Calculated properties

Calculations on a neutral Ca-site vacancy (V_Ca) in calcium platinum phosphide CaPtP (space group P-3m1) (54-atom cell) with r2SCAN+SOC yield an average DOS within approximately ±0.4 eV of the Fermi level of 0.440 states/eV per atom.
Calculations on PuOsB2 (space group Pnma) with PBEsol yield an average DOS within approximately ±0.4 eV of the Fermi level of 1.306 states/eV per atom, a spin polarization near EF of 78.93 % and a highest spin magnetic moment among all atomic sites of 4.001 Bohr magnetons.
Calculations on a neutral Ru vacancy in RuIr3 (space group Pm-3m) (32-atom cell) with HISS yield an average DOS within approximately ±0.4 eV of the Fermi level of 0.616 states/eV per atom.
With SG4, we obtain for neutral O in an interstitial position (O_i) in La2Ni intermetallic (space group C2/m) (30-atom cell) an average DOS within approximately ±0.4 eV of the Fermi level of 1.121 states/eV per atom.
Calculations on MnAu7 intermetallic (space group C2/m) with PBEsol yield an average DOS within approximately ±0.4 eV of the Fermi level of 0.338 states/eV per atom, a spin polarization near EF of -9.22 % and a highest spin magnetic moment among all atomic sites of 4.102 Bohr magnetons.
Calculations on Pb on the In site (Pb_In) in CaAuIn intermetallic (space group Pnma) (25% Pb) with PBEsol yield an average DOS within approximately ±0.4 eV of the Fermi level of 0.458 states/eV per atom.
With r2SCAN+SOC, we obtain for a neutral Ru-on-Al antisite (next to 5 Al, 5 Cu and 1 Ru) in RuCu4Al5 (space group Cm) (30-atom cell) an average DOS within approximately ±0.4 eV of the Fermi level of 0.377 states/eV per atom.
With PBEsol, we obtain for a neutral Ni-site vacancy (V_Ni) (next to 4 Fe and 8 Ni) in FeCoPtNi5 intermetallic (space group P4/mmm) (32-atom cell) an average DOS within approximately ±0.4 eV of the Fermi level of 1.141 states/eV per atom, a spin polarization near EF of -51.42 %, a net spin magnetisation per cell of 31.81 Bohr magnetons and a highest spin magnetic moment among all atomic sites of 2.882 Bohr magnetons.
With SCAN, we obtain for In6AuNiCoPd (space group Pm) an average DOS within approximately ±0.4 eV of the Fermi level of 0.350 states/eV per atom.
Calculations on the zirconium tin selenide ZrSn3Se8 (space group P2/m) with LDA (remark: doubtful) yield an average DOS within approximately ±0.4 eV of the Fermi level of 0.287 states/eV per atom.
With vdW-DF-cx, we obtain for a neutral Bi vacancy in BiGaSnTe (space group R3m) (28-atom cell) an average DOS within approximately ±0.4 eV of the Fermi level of 0.199 states/eV per atom.
With HSE12s, we obtain for W on the Ta site (W_Ta) (site 2 of 2) in Ti3Ta2NbRu6 intermetallic (space group P4mm) (1 in 4) an average DOS within approximately ±0.4 eV of the Fermi level of 0.577 states/eV per atom.
Calculations on a neutral O interstitial in ZnB2CrO6 (space group R-3) (40-atom cell) with r2SCAN+rVV10 (remark: doubtful: the average over energy may be far from the value at the Fermi level itself, and can even change the other way) yield an average DOS within approximately ±0.4 eV of the Fermi level of 0.191 states/eV per atom and a spin polarization near EF of 96.14 %.
With AM05, we obtain for Ba5Bi3 (space group P63/mcm) an average DOS within approximately ±0.4 eV of the Fermi level of 0.497 states/eV per atom.
Calculations on neutral H in an interstitial position (H_i) in lanthanum iridium germanide LaIrGe (space group P63/mmc) (24-atom cell) with r2SCAN yield an average DOS within approximately ±0.4 eV of the Fermi level of 0.724 states/eV per atom.
Calculations on the nickel copper oxide Ni3CuO (space group Pm-3m) with PBEsol yield an average DOS within approximately ±0.4 eV of the Fermi level of 1.076 states/eV per atom.